With BEEF-vdW, we obtain for MgSc₂Te₄ (R-3m) an elastic stiffness constant C13 of 3.48 GPa, an elastic stiffness constant C33 of 18.11 GPa, an elastic stiffness constant C44 of 5.85 GPa and an isotropic Poisson ratio (VRH) of 0.206.

Calculations on HgGaCl (P3m1) with rev-vdW-DF2 yield an elastic stiffness constant C13 of 12.99 GPa, an elastic stiffness constant C33 of 14.19 GPa, an elastic stiffness constant C44 of 9.16 GPa, an isotropic Poisson ratio (VRH) of 0.371, a vL (polycrystal) of 1.847 km/s and an aggregate shear-wave velocity VS of 0.835 km/s.

Calculations on BaBi₂S₄ (R-3m) with rVV10 yield an elastic stiffness constant C13 of 26.86 GPa, an elastic stiffness constant C33 of 47.66 GPa, an elastic stiffness constant C44 of 24.78 GPa and an isotropic Poisson ratio (VRH) of 0.271.

Calculations on MoCuAl2 (P4/mmm) with HISS yield an elastic stiffness constant C13 of 105.9 GPa, an elastic stiffness constant C33 of 278.0 GPa, an elastic stiffness constant C44 of 109.2 GPa, a largest local magnetic moment (spin contribution) of 0.696 μB, an isotropic Poisson ratio (VRH) of 0.236 and a vL (polycrystal) of 6.863 km/s.

With GGA-PBEsol, we obtain for Cr5S4 (I4/m) (remark: not the ground state) an elastic stiffness constant C13 of 90.53 GPa, an elastic stiffness constant C33 of 220.1 GPa, an elastic stiffness constant C44 of 111.1 GPa, a largest local magnetic moment (spin contribution) of 0.477 μB, an isotropic Poisson ratio (VRH) of 0.223 and a vL (polycrystal) of 6.683 km/s.

With HSE06, we obtain for Mg₂ScSn (P4/mmm) an elastic stiffness constant C13 of 27.35 GPa, an elastic stiffness constant C33 of 109.8 GPa, an elastic stiffness constant C44 of 51.26 GPa, an isotropic Poisson ratio (VRH) of 0.195, a vL (polycrystal) of 5.482 km/s and an aggregate shear-wave velocity VS of 3.373 km/s.

Calculations on ordered Cs₀.₅Li₀.₅I (P4/nmm) with GGA-PBEsol yield an elastic stiffness constant C13 of 3.49 GPa, an elastic stiffness constant C33 of 24.56 GPa, an elastic stiffness constant C44 of 2.83 GPa and an isotropic Poisson ratio (VRH) of 0.364.

With GGA-PBEsol, we obtain for Zr₂Pt₂GaP (I-42d) an elastic stiffness constant C13 of 129.9 GPa, an elastic stiffness constant C33 of 212.3 GPa, an elastic stiffness constant C44 of 66.44 GPa, an isotropic Poisson ratio (VRH) of 0.341, a vL (polycrystal) of 4.836 km/s and an aggregate shear-wave velocity VS of 2.375 km/s.